Simulation summary

Be-substituted rocksalt MgO (4 Be_Mg per 16-f.u. cell), one quasi-random cell, (111) film at -1% biaxial strain, space group P1 by DD-PBE0 on r2SCAN+rVV10 geometries (remark: not checked against measurements; for one orientation of the dopants) => calculated electronic band gap 8.01 eV
a-InGaZnO (In:Ga:Zn = 5:1:3), O atom (bonded to 3 In and 1 Zn; 3.40 Å from the defect) at interstitial H (charge +1; as a hydroxyl; nearest metals In at 2.5 Å, In at 2.7 Å, Zn at 2.8 Å, In at 2.9 Å and In at 3.0 Å) by LAK on r2SCAN geometries (remark: such values missed their lab check; a learned potential made the glass) => ¹⁷O quadrupolar coupling constant C_Q 1.34 MHz
bixbyite In2O3 (Ia-3), Cu on In's site, S6-symmetric In site, neutral, 2 unpaired electrons by PBEsol (partly with r2SCAN force constants) + T-matrix and Boltzmann transport (remark: the same calculation in r2SCAN missed its lab check; leaves out scattering by the defect's spin or reorientation) => lattice thermal conductivity at 300 K for a defect concentration of 1 × 10¹⁷ cm⁻³ 12.8 W/(m K), κph (T = 300 K, n_def = 1 × 10¹⁸ cm⁻³) 12.8 W/(m K), lattice heat conductivity for 1 × 10¹⁹ defects per cubic centimeter at 300 K 12.7 W/(m K), κph (T = 300 K, N_def = 1 × 10²⁰ cm⁻³) 12.2 W/(m K), phonon thermal conductivity at 300 K and a defect density of 1 × 10²¹ cm⁻³ 9.77 W/(m K)
SiI3CH3* → SiI2CH3* + I* on the Si-terminated C54-TiSi2(111) surface by rev-vdW-DF2 => transition-state Si–I bond length for the bond being broken 2.61 Å, modulus of the imaginary harmonic frequency of the transition structure on a rigid slab 38 cm^-1, transition-state net Bader charge of the adsorbate -0.11 e, zero-point energy correction to the forward activation energy -0.02 eV
Ti(OiPr)4 adsorbed on bare NiSi(010), in the setting Pnma, whose b is the shortest axis, coverage 0.44 per nm², intact by r2SCAN+rVV10 (remark: partly dissociated, with a bond stretched by over 18%; the thin slab distorts; the surface is metastable, as it has a lower form) => min. d(Ti–Si), adsorbate Ti to surface Si 2.63 Å, min. d(O–Ni), adsorbate O to surface Ni 2.02 Å, min. d(O–Si), adsorbate O to surface Si 1.75 Å, largest Ti-O bond length change, adsorbed minus free molecule 0.375 Å, largest C-O bond length change, adsorbed minus free molecule 0.061 Å, maximum adsorption-induced C–C bond length change -0.013 Å
CNH* → NH* + C* on the Ni-terminated δ-Ni2Si(100) surface (b < a < c) by RPBE//rev-vdW-DF2 (remark: not checked against measurements) => energy change of the surface reaction, each species adsorbed on its own 0.92 eV
amorphous InGaZnO4 of low density (5.53 g/cm³), O atom (bonded to 2 Ga and 1 Zn; 2.77 Å from the defect) at interstitial H (charge -1; as a hydroxyl; nearest metals Zn at 2.5 Å, Ga at 2.6 Å, In at 2.7 Å, Zn at 2.8 Å and Ga at 3.0 Å) by DFT (r2SCAN) (remark: not checked against measurements; a learned potential made the glass; the structure isn't a minimum in HSE06; metals trap two of the electrons, and in HSE06 such forms are almost never as stable as charge +1; includes a lasting rearrangement of the glass; without the cell's charged background, about 0.2 eV higher per unit of positive charge; with the core hole its sign may differ) => ΔEB(O 1s, initial state) with respect to the pristine-film O average 0.39 eV, O 1s BE shift (initial state only, same atom, defective minus pristine) 0.23 eV
polar orthorhombic (Pca21) HfO2 with Ce on 12.5% of the cation sites, with the dopants filling adjacent cation planes in turn, normal to the polar phase's c axis, stress-free, Hf28Ce4O64 cell, uniform polarization reversal with the polar and spacer layers swapping roles by r2SCAN+rVV10 (remark: this method missed its lab check; another path to the same state is lower; real films switch at far lower fields) => Ec,int from the path's maximum slope, forward direction 14.2 MV/cm, Ec (intrinsic, max. path slope, backward) 14.3 MV/cm
the gas-phase dissociative ionization e⁻ + B2(OH)4 → HOB(OH)B(O)OH⁺ (rearranged) + H + 2 e⁻, parent molecule: tetrahydroxydiboron by ωB97M-V//ωB97X-D3(BJ) (remark: not checked against measurements) => thermodynamic energy threshold E_thr at 0 K 9.38 eV
wurtzite AlN (P63mc), Sn on Al's site, net spin 0 μB at charge +1 and 1 μB at charge 0 by DD-r2SCAN (remark: one charge is never the lowest (negative U)) => ΔQ in the one-dimensional configuration coordinate diagram (+1/0) 2.50 amu^½ Å, maximum displacement of any atom between the q = +1 and q = 0 geometries 0.18 Å
GaP (F-43m), Y_Ga at the (110) APB, after sliding sideways from the ideal structure, charge 0 by r2SCAN (VASP) => QTAIM charge of Y in the site adjacent to the fault plane 1.7 e, closest yttrium–phosphorus contact at the position nearest the plane of the fault 2.606 Å, distance of the Y atom from its nominal position when occupying the site nearest the fault plane 0.89 Å, Bader charge of Y far from the fault 1.8 e, shortest nearest-neighbour distance d(Y–P) at a site remote from the fault 2.632 Å, off-site shift Δr(Y) at a site remote from the fault 0.02 Å
SiO2 glass of ordinary density modelled by the bond-switching method, one triplet O2 molecule, at one cell's lowest site, centred 2.81 Å from the nearest atom of the undisturbed glass, closest contact O to O 2.87 Å by PBE0-D3(BJ) on r2SCAN+rVV10 geometries (remark: not checked against measurements; the glass is a bond-switching model; the search can miss sites where the gas takes an electron or reacts; a structure isn't fully relaxed) => dissolution energy (referenced to the free gas, negative if favorable) -0.19 eV
a-InGaZnO (In:Ga:Zn = 1:1:2), O atom (bonded to 1 Ga and 3 Zn; 2.87 Å from the defect) at an O vacancy holding one H (charge +1; as H on metal; the missing O was bonded to 1 In and 2 Zn; nearest metals Zn at 1.8 Å, Zn at 1.9 Å, In at 2.8 Å, Zn at 2.8 Å and Zn at 3.3 Å) by LAK on r2SCAN geometries (remark: such values missed their lab check; a learned potential made the glass) => ¹⁷O quadrupolar coupling constant C_Q -2.35 MHz
gas-phase reaction TiBr(NMe2)3 → Ti(NMe2)3 + Br by ωB97M(2)//PBE0-D3(BJ) => BDE_298 429.9 kJ/mol
atomic silicon overlayer on the copper (111) surface, 0.9 nm² cell by rev-vdW-DF2 => integral formation energy per adsorbate at 1.1 nm⁻², SiH4(g)/H2(g) references 0.33 eV, integral formation energy per adsorbate at 13.3 nm⁻², SiH4(g)/H2(g) references -0.36 eV, integral formation energy per adsorbate at 14.4 nm⁻², SiH4(g)/H2(g) references -0.36 eV
gaseous Ir(chd), name: (1,3-cyclohexadiene)iridium by binary-encounter-Bethe (BEB) theory on Hartree-Fock orbitals with an ωB97M-V threshold (remark: not checked against measurements; Hartree-Fock's electronic state may differ from DFT's) => Maxwellian electron-impact ionization rate coefficient at Te = 2 eV 1.7e-15 m³/s, Maxwellian electron-impact ionization rate coefficient at Te = 3 eV 8.1e-15 m³/s, Maxwellian electron-impact ionization rate coefficient at Te = 5 eV 3.8e-14 m³/s, Maxwellian electron-impact ionization rate coefficient at Te = 10 eV 1.6e-13 m³/s